DFT results

## CH3-terminated amorphous SiO2 (4.1 Si-CH3 nm⁻²), C atom (in a molecule with no bond to the surface; bonded to 3 H and N; one of 4 alike) of intact adsorbed Zr(NEtMe)4, coverage 0.69 × 10¹⁴ cm⁻²
r2SCAN on r2SCAN+rVV10 geometries results
remark: one small patch, and a learned potential made the glass
Q_Bader of C (ground state): 0.35 e
C Bader charge (core-hole state, incl. hole charge): -0.76 e
gain in QTAIM electron population of the adsorbate due to the core hole (exaggerates the charge transfer): 0.04
highest minus lowest initial-state C 1s core-level shift (CLS) among like atoms: 0.25 eV

## 4H-SiC (space group P63mc), As on Si's site next to interstitial O, 4H polytype, charge +1, on the Si site with 4 C at 1.88 to 1.89 Å and the C site with 4 Si at 1.88 to 1.90 Å
r²SCAN results
Bader atomic charge at a single C site (distance to defect centre: 2.8 Å): -2.75 e
Bader atomic charge at a single C site (distance to defect centre: 2.9 Å): -2.26 e
Bader atomic charge at a single C site (distance to defect centre: 3.0 Å): -2.70 e
Bader atomic charge at a single Si site (distance to defect centre: 3.0 Å): 2.73 e
Bader atomic charge at a single Si site (distance to defect centre: 3.2 Å): 2.73 e
Bader atomic charge at a single C site (distance to defect centre: 3.5 Å): -2.71 e